crystal & space group & system & method & result \\
\hline
NaC6H3O4N2·2H2O & P-1 & - & HSE06 & calculated minimum direct band gap 4.35 eV \\
Ti4CrCuGe5 & I222 & (110) facet & r2SCAN & specific surface energy 1.16 J m-2 \\
PtSnTe & P213 & - & HSE06 & calculated minimum direct band gap 0.52 eV \\
tripotassium hexafluorogallate & Fm-3m & - & r2SCAN & density 3.04 g cm⁻³; energy above the convex hull of competing phases 24 meV per atom; cohesive energy of the solid 4.10 eV atom⁻¹ \\
SrCa(CO3)2 & Pmc21 & (010) facet & r2SCAN & valence band maximum below the vacuum level 5.94 eV \\
Mn3Sn(PO4)4 & Pm & - & PBEsol+DMFT at 600 K & magnetic-ion PDOS normalized to the total DOS at the poorer DMFT gap edge (0 when the gap is absent or determined by a wide band) 44 % \\
Hf3SiO8 & I-42m & - & r2SCAN & calculated minimum direct band gap 5.33 eV \\
Ca3Pd6Bi5 & Immm & - & r2SCAN & volume 22.8 Å^3/atom \\